| formula | space group | system | method | magnetization M [Bohr magnetons per atom] |
|---|---|---|---|---|
| VPt3Se8 | P2/m | - | r2SCAN+rVV10 | 0.14 |
| Re2 S1 Se1 Te2 | No. 156 | on the lattice of W2SSeTe2 | LAK | 0.33 |